Simulation summary

[DFT-PBE] tetragonal MgCo2Ni2B4 in P-4m2: magnetic moment per atom = 0.0 Bohr magnetons per atom
[DFT-PBE] cubic BaIr in Pm-3m: magnetic moment per atom = 0.0 Bohr magnetons per atom
[DFT-PBEsol] ThTiAsH in P4/nmm: magnetic moment per atom = 0.0 Bohr magnetons per atom
[DFT-PBE] CuBe2BS4 in I-4: magnetic moment per atom = 0.0 Bohr magnetons per atom
[DFT-PBE] Eu4H3Cl5 in P-42m: magnetic moment per atom = 2.3 Bohr magnetons per atom
[DFT (r2SCAN)] Sr2MgGe2O7 in C2/c: magnetic moment per atom = 0.0 Bohr magnetons per atom
[DFT (r2SCAN)] triclinic Ti2Ge3O10 in P1: magnetic moment per atom = 0.0 Bohr magnetons per atom
[DFT-PBE] orthorhombic Cs2PtS2 in Immm: magnetic moment per atom = 0.0 Bohr magnetons per atom
[r2SCAN+rVV10] Pa2ZrO6S in P-3m1: magnetic moment per atom = 0.0 Bohr magnetons per atom
[DFT (r2SCAN)] rhombohedral FrCeV2O7 in R3m (remark: the magnetic order is undecided): magnetic moment per atom = 0.1 Bohr magnetons per atom
[DFT (r2SCAN)] Lu3Pt5Al6 in I4/mmm: magnetic moment per atom = 0.0 Bohr magnetons per atom
[DFT (r2SCAN)] orthorhombic Co8S7 in Amm2: magnetic moment per atom = 0.0 Bohr magnetons per atom
[DFT (r2SCAN)] LaPtBH in P4/nmm: magnetic moment per atom = 0.0 Bohr magnetons per atom
[DFT (r2SCAN)] trigonal Na2YTe2Cl in P-3m1: magnetic moment per atom = 0.0 Bohr magnetons per atom
[hybrid DFT (HSE06)] cubic K3AsO4 in I-43m: magnetic moment per atom = 0.0 Bohr magnetons per atom
[r2SCAN+rVV10] MnOF in Pmmn: magnetic moment per atom = 0.0 Bohr magnetons per atom
[r2SCAN+U] triclinic AgCrF3 in P-1: magnetic moment per atom = 0.0 Bohr magnetons per atom
[r2SCAN+D4] monoclinic YTeI in C2/m: magnetic moment per atom = 0.0 Bohr magnetons per atom
[DFT (r2SCAN)] IrAl3 in P63/mmc: magnetic moment per atom = 0.0 Bohr magnetons per atom
[DFT-PBE] cubic Tl2PtCl6 in Fm-3m: magnetic moment per atom = 0.0 Bohr magnetons per atom
[HSEsol] rocksalt BaTe in Fm-3m: magnetic moment per atom = 0.0 Bohr magnetons per atom
[DFT (r2SCAN)] BaGe6 in R-3c: magnetic moment per atom = 0.0 Bohr magnetons per atom
[DFT (r2SCAN)] Be2BPN4 in Pc: magnetic moment per atom = 0.0 Bohr magnetons per atom
[DFT (r2SCAN)] orthorhombic LiLuOF2 in Pca21: magnetic moment per atom = 0.0 Bohr magnetons per atom